Simulation summary

Formula, Space group, System, Theory, Remark, Result
the reaction cyclo[CCH2CH2CHCHCH2CH2CH]* → cyclo[CCCH2CH2CHCHCH2CH2]* + H* on Ir(100), -, -, rev-vdW-DF2, -, d(C–H) at the transition state for the bond being cleaved 1.45 Å; magnitude of the imaginary frequency at the transition state in the rigid-slab approximation 736 1/cm; net charge on the adsorbate at the saddle point (Bader partitioning) -0.33 e; E_ZPE(TS) − E_ZPE(IS) -0.11 eV
amorphous In-Ga-Zn-O (In:Ga:Zn = 2:1:1), -, "O atom (of a hydroxyl; neighbours Ga at 1.87 Å (which has 4 O), In at 2.17 Å (6 O); H at 0.983 Å; 0.98 Å from the defect) at interstitial H (charge +1; as a hydroxyl; nearest metals Ga at 2.3 Å, In at 2.6 Å, In at 2.8 Å, Ga at 3.1 Å and In at 3.2 Å)", LAK with a full core hole on r²SCAN geometries, such values missed their lab check; a learned potential made the glass; includes a lasting rearrangement of the glass, E_onset(with defect) − E_onset(without defect) for the same atom's O K-edge absorption 2.71 eV; O K-edge XAS centroid shift vs. the same atom in the defect-free structure 1.02 eV
yttrium aluminum garnet (Y3Al5O12), -, "Cr interstitial, Δμ_i = 0 for all elements, relative to the elemental phases", DFT-HSE06, a lower state may be missing; a hybrid suits this metal reservoir poorly; not checked against measurements, "formation energy with the Fermi level at midgap 2.94 eV; defect charge state q (E_F at midgap) 3 e; formation energy (charge +4, Fermi level at VBM) -7.38 eV; formation energy (charge +3, Fermi level at VBM) -6.49 eV; formation energy (charge +2, Fermi level at VBM) -3.30 eV; formation energy (charge +1, Fermi level at VBM) 1.31 eV"
bare TiN(100) surface, -, "ordered monolayer of the sulfonic acid C10H5F17O3S (R-SO3H → RSO3* + ½ H2, R = 1H,1H,2H,2H-perfluorodecyl)", BEEF-vdW on rev-vdW-DF2 geometries, "not checked against measurements; a small difference, which magnifies errors", differential reaction energy per molecule from 2.80 to 3.20 molecules/nm² (negative = favorable) -2.5 eV; differential reaction energy per molecule from 3.20 to 3.74 molecules/nm² (negative = favorable) -3.7 eV
bare amorphous HfO2, -, "recoil ejection of O from the surface, kick along the outward normal to the O atom, which has 3 O-Hf bonds to the surface and lies 1.21 Å below the highest atom, 1.19 nm² cell at 0 K, one trajectory after a recoil of 11.13 eV", r²SCAN molecular dynamics, a learned potential made the glass, height of the O atom above its initial position at 4.74 fs 0.54 Å; height of the O atom above its initial position at 10.08 fs 1.07 Å; height of the O atom above its initial position at 15.48 fs 1.50 Å; height of the O atom above its initial position at 23.62 fs 2.01 Å; height of the O atom above its initial position at 34.92 fs 2.57 Å; height of the O atom above its initial position at 45.81 fs 3.02 Å
wet-etch step in which aqueous F⁻ breaks the Al-N bond of the AlN cluster model Al(OH)F(H2O)-NHAl(OH)2(H2O), -, "pathway with the entering group first bound to the metal, at 1 M etchant with 3 more explicit waters", r²SCAN-D4/SMD//B3LYP-D4, "this method missed its lab check; the change with temperature is unreliable; the metal has fewer neighbors than in many solids, so may react far more easily than its film; the metal may hold too few waters; ωB97M-V's barriers on metals are below measured ones; forms with a further bridge, which can be much lower, were left out", per-bond log10 TST rate (rate in s⁻¹) for 1 M etchant at T = 80 °C 6.3
amorphous In-Ga-Zn-O (In:Ga:Zn = 1:3:2), -, "O atom (of a hydroxyl; neighbours In at 2.09 Å (which has 5 O), In at 2.16 Å (6 O); H at 0.986 Å; 0.99 Å from the defect) at interstitial H (charge +1; as a hydroxyl; nearest metals Ga at 2.4 Å, In at 2.5 Å, In at 2.5 Å, Zn at 2.7 Å and Ga at 2.9 Å), spectrum broadened by 1 eV, photon energies calibrated using the experimental ZnO peak", r²SCAN with a full core hole, not checked against measurements; a learned potential made the glass, O K-edge σ_abs at peak 1 of 4 0.64 Mb; σ_abs at O K-edge peak 2 of 4 1.23 Mb; oxygen K-edge X-ray absorption cross section at peak 3 of 4 1.04 Mb; σ_abs at the 4th of 4 O K-edge maxima 0.44 Mb
pristine W(110), -, "surface W atom (bonded to H and 10 W, and to C of the adsorbate; level with the adsorbate-free surface's top heavy atom; one of 2 alike) beside the adsorbed product of the step AlMe2(OiPr) → AlMe(OiPr)* + Me*, surface coverage 0.88 nm⁻²", PBEsol ΔSCF on r²SCAN+rVV10 geometries, "its lab check passed, but had no case like this; the product may have lower forms", "binding energy of the W 4f7/2 photoemission line (zero at the Fermi level, calibrated using one measured line) 31.25 eV; W 4f7/2 relative binding energy (substrate line set to zero) -0.15 eV"
"Si0.5Ge0.5(100)-(2×1) with one H on each dimer atom, then O added at 13.1 per nm²", -, "recoil ejection of Si(OH)2 from the surface, Si(OH)2 given 12.34 eV along the outward surface normal as one unit, bound by 2 Si-O bonds, Si 1.80 Å beneath the top atom, 1.22 nm² cell, T = 0 K, one MD run, leaving fragment counted as the kicked atoms and any ligands that stayed on them, without those that detached", r²SCAN molecular dynamics, -, μ of the departing fragment within its integration spheres at 8.46 fs 0.00 Bohr magnetons; μ of the departing fragment within its integration spheres at 19.42 fs 0.00 Bohr magnetons; μ of the departing fragment within its integration spheres at 34.04 fs 0.00 Bohr magnetons; μ of the departing fragment within its integration spheres at 57.27 fs 0.00 Bohr magnetons; μ of the departing fragment within its integration spheres at 102.44 fs 0.00 Bohr magnetons
oxygen-doped 2H-MoS2 (P63/mmc) at a doping concentration of 2.3×10²¹ cm⁻³ (6.25% of S sites), -, "neutral dopants periodically arranged in the layered bulk, cell fixed to the undoped r2SCAN+rVV10 one, spin-orbit interaction omitted", r²SCAN on r²SCAN+rVV10 geometries, not checked against measurements, "energy shift of the top of the valence band on doping, with the cores of the host atoms lined up 0.079 eV; valence-band-edge spectral weight after doping 92 %; O contribution to the valence band maximum 5.4 %; energy shift of the bottom of the conduction band on doping, with the cores of the host atoms lined up 0.082 eV; spectral weight retained by the conduction band edge 94 %; O character of the CBM 1.4 %"
a 6-atom Pd cluster on bare TiC(100), -, "lowest form found, unreacted with the surface", RPBE, the same calculation in r2SCAN+rVV10 missed its lab check, "E_b = [n E_adatom/slab − E_cluster/slab − (n − 1) E_slab]/n 0.32 eV; E_detach (one atom to an isolated adatom) 0.51 eV; per-atom atomization energy of the supported cluster, to free atoms and the bare surface 2.87 eV; energy required to break up into separate 4- and 2-atom clusters on the surface 0.52 eV; energy required to break up into separate 3- and 3-atom clusters on the surface 0.60 eV"
amorphous In-Ga-Zn-O (In:Ga:Zn = 2:1:3), -, "O atom (bonded to 1 In, 1 Ga and 2 Zn at 1.88 to 2.19 Å), quenched sample no. 6, free of defects", DFT-r2SCAN, such values missed their lab check; a learned potential made the glass, ¹⁷O quadrupolar coupling constant C_Q -2.48 MHz; asymmetry η_Q of the quadrupole coupling tensor 0.14
pristine Mo(110), -, "surface Mo atom (bonded to H and 10 Mo, and to 2 C of the adsorbate; 0.1 Å above the adsorbate-free surface's top heavy atom) beside intact adsorbed (2,4-dimethylpentadienyl)(ethylcyclopentadienyl)ruthenium, surface coverage 0.89 nm⁻²", r²SCAN on r²SCAN+rVV10 geometries, "partly dissociated, with a bond stretched by over 18%", "Bader charge on Mo in the ground state 0.26 e; net Bader charge of the core-ionized molybdenum atom, core-hole charge included -0.17 e"
amorphous In-Ga-Zn-O (In:Ga:Zn = 2:1:2), -, "O atom (bonded to 1 In, 2 Ga and 1 Zn; 3.71 Å from the defect) at interstitial H (charge +1; as a hydroxyl; nearest metals Ga at 2.5 Å, Ga at 2.5 Å, Zn at 2.6 Å, In at 2.7 Å and In at 2.7 Å)", HSE06 on r²SCAN geometries, such values missed their lab check; a learned potential made the glass; includes a lasting rearrangement of the glass, ¹⁷O quadrupolar coupling constant C_Q -2.07 MHz
wet-etch step in which aqueous F⁻ breaks the Si-O bond of the SiO2 cluster model Si(OSiH3)F2-OSiH3, -, "extra explicit waters: 4, etchant: 1 M, mechanism: associative", r²SCAN-D4/SMD//B3LYP-D4, this method missed its lab check; the change with temperature is unreliable, per-bond log10 TST rate (rate in s⁻¹) for 1 M etchant at T = 80 °C 7.2
gaseous TiCl3(NEtMe), -, name: trichloro(ethylmethylamido)titanium, G0W0@ωB97X-D3(BJ)//ωB97X-D3(BJ), not checked against measurements, "negative of the energy of occupied level 13 relative to vacuum, counted from the highest, degenerate levels grouped 16.6 eV; negative of the energy of occupied level 14 relative to vacuum, counted from the highest, degenerate levels grouped 17.0 eV; negative of the energy of occupied level 15 relative to vacuum, counted from the highest, degenerate levels grouped 20.1 eV; negative of the energy of occupied level 16 relative to vacuum, counted from the highest, degenerate levels grouped 22.5 eV; negative of the energy of occupied level 17 relative to vacuum, counted from the highest, degenerate levels grouped 24.2 eV; negative of the energy of occupied level 18 relative to vacuum, counted from the highest, degenerate levels grouped 24.7 eV"
β-phase Si3N4 (0001) surface with areal densities of 6.0 NH2/nm² and 6.0 NH/nm², -, "band of the rock of NH2 bonded to Si (3 modes per cell) at the reacting site before the step N-H* + Si(nPr)(OMe)3 → N-Si(nPr)(OMe)2* + MeOH, 1.5 nm² per periodic cell", r²SCAN+rVV10, not checked against measurements, IR intensity per cell with the field normal to the surface 4.3 km/mol
"aqueous F⁻-assisted H2O2 oxidation of the Si-Si bond of Si(SiH3)3-SiH3, a cluster model for silicon", -, "multi-step oxidation pathway, 3 extra explicit waters, 1 mol L⁻¹ pre-associated etchant", ωB97M-V/SMD//B3LYP-D4, "this method missed its lab check; no saddle was found, so a constrained structure stands in for it", "relative Gibbs free energy of TS1 (Si-F bond making, Si-Si bond breaking, 25 °C, separated reactants = 0) 51.7 kJ mol⁻¹"
anatase cell of 16 TiO2 units in which neodymium replaces 2 of the titanium atoms and 1 oxygen atom is missing, -, "stress-free P1 structure, lowest-energy arrangement identified", DFT-PBEsol, not checked against measurements; the anatase cell is partly reconstructed; functionals give different space groups, lowest zone-center optical phonon frequency of the 47-atom cell without LO-TO splitting 57 1/cm
a-SiO2/a-InGaZnO4 stack, -, "added F atom (bonded to 1 Ga at 1.97 Å, 1 Zn at 2.14 Å and 1 In at 2.21 Å; 3.0 Å into the amorphous InGaZnO4 from the interface) at an O vacancy with added H and F (charge +2; 2.9 Å into the amorphous InGaZnO4 from the interface) in a stack", DFT-HSE06, one small model of the interface; includes a wider rearrangement of the stack, F IAO charge (ground state) -0.55 e
polar orthorhombic ZrO2 (space group Pca2_1) with 6.25% of the cations replaced by Sr and 6.25% by Mo, -, "fully relaxed at zero stress, one Zr28Sr2Mo2O64 special quasirandom structure, uniform switching path that exchanges the polar and spacer layers", r²SCAN+rVV10, -, volume per cation site (TS) 34.72 Å³; calculated bandgap energy (at the transition state) 2.32 eV
WC, "P-6m2, No. 187", "randomly distributed Ti_W substitutional defects, defect-to-lattice-site ratio 2.9:100, corresponding to 6% of the tungsten positions", r²SCAN on PBEsol geometries, -, N(E_F) 0.21 states/(eV atom)
"(C, O)-codoped wurtzite Al0.67Sc0.33N (4.17% and 4.17% of anion sites, respectively)", -, "unstressed, one Al32Sc16C2N44O2 SQS, uniform polarity inversion across the flat-layer hexagonal state", DFT-PBEsol, not checked against measurements, "polarization switching barrier 56.9 meV per formula unit; relative energy of the reversed state (initial state = 0, dopants not redistributed) 20.3 meV per formula unit; spontaneous polarization P_s (half the switched charge along c) 100.8 μC/cm2"
pristine Co(0001), -, "ordered monolayer of the thiol C11H25NS (R-SH → RS* + ½ H2, R = 11-aminoundecyl), 3.81 molecules per square nanometre, with 1 in the computational cell", r²SCAN+rVV10 on rev-vdW-DF2 geometries, not checked against measurements; uncertain by about 0.2 μB, spin moment of the ferromagnetic slab after coating minus that before 0.1 μB per molecule
Al(CH3)2Cl* → Al(CH3)2* + Cl* on Al-terminated θ-CuAl2(001) with 6.8 I/nm² preadsorbed, -, slab cell with a surface area of 1.46 nm², rev-vdW-DF2, this method missed its lab check on clean surfaces' barriers; the saddle has no imaginary mode on a rigid slab; the surface itself rearranges; any barrier to entering the layer is left out, apparent activation energy relative to the gas-phase reactant 0.14 eV
the reactant complex of the gas-phase oxidative addition Rh(CH2CHCH2)(CO) + H2S → RhH(CH2CHCH2)(SH)(CO), -, singlet, ωB97X-D3(BJ), -, entropy change from the isolated reactants at 298 K and 1 bar -148.4 J/(mol K); Hirshfeld charge of the first reactant fragment -0.16 e
reaction of the F⁻ anion with the silicon nitride model compound SiF3-NHSiH3 to break the Si–N bond under aqueous conditions, -, "extra explicit waters: 4, etchant: 1 M, mechanism: associative", DLPNO-CCSD(T)/CBS//B3LYP-D4 plus ωB97M-V/SMD solvation, this method missed its lab check, "relative free energy ΔG of the adduct INT3 at 25 °C with the separated reactants as reference -48.3 kJ mol⁻¹; ΔG_TS4 relative to the sum of the isolated reactants (Si-N scission, T = 25 °C) -29.5 kJ mol⁻¹; product-complex free energy at 25 °C, referenced to the free reactants -47.1 kJ mol⁻¹"
bare GaAs(110), -, "reaction AsH3(g) → AsH2* + H* (dissociative adsorption; AsH2 goes to the Ga atom and H to the Bi atom) at two bonded surface atoms (bare Ga and bare Bi), in-plane supercell area 1.35 nm²", r²SCAN+rVV10, -, "zero-point vibrational energy (ZPVE) correction to the barrier height, measured from the adsorbed state -0.10 eV; zero-point vibrational energy (ZPVE) correction to the TS energy, relative to the separated reactants -0.03 eV; zero-point vibrational energy (ZPVE) correction to the adsorption energy of the reactant before it reacts 0.06 eV; change in the product's energy relative to the separated reactants on including ZPE 0.00 eV"
short-circuited Zr(0001)/Pca2_1-Hf0.5Zr0.5O2(001)/Zr(0001) heterostructure, -, "8 cation planes thick, ordered alloy, hcp Zr strained to fit the film, abrupt single-domain model, polarization counted from cubic fluorite, polarized from bottom to top, with one O moved from the film's outermost layer into the electrode at the bottom interface, one per 79 Å², neutral cell", r²SCAN+rVV10, not checked against measurements; the electrode is strained by up to 6.6%; an electrode reconstructed, relaxed vacancy–Zr nearest-neighbor distance 2.01 Å; relaxed vacancy–O nearest-neighbor distance 2.70 Å; relaxed vacancy–Hf nearest-neighbor distance 2.70 Å; relaxed distance from the displaced O to its nearest Zr neighbor 2.16 Å
HF attack on a Si(OH)3-N(CH3)SiH3 cluster representing SiCN with Si–N bond rupture in aqueous medium, -, "extra explicit waters: 3, etchant: 1 M, mechanism: associative", PBE0-D3(BJ)/SMD//B3LYP-D4, this method missed its lab check; the change with temperature is unreliable; ωB97M-V's Si-N barriers are far below those from measured etch rates, per-bond log10 TST rate (rate in s⁻¹) for 1 M etchant at T = 80 °C 5.1
ordered Hf0.5Zr0.5O2, "Pc, No. 7", "Y-on-Zr substitution, polar orthorhombic phase, Hf and Zr in alternate (001) planes, charge 0, spin 1/2, about C1 symmetry, nucleus: Hf with 7 O at 2.03 to 2.28 Å, 4.53 Å from the atom with the most spin", r²SCAN on HSE06 geometries, "a lower, rearranged state exists", Voronoi spin population of the atom 0.000 electrons
Ta2AlC, P63/mmc, Mn on Ta's site, optB86b-vdW on r²SCAN geometries, not checked against measurements, heat of solution of manganese (references: bulk Mn and bulk Ta) 1.42 eV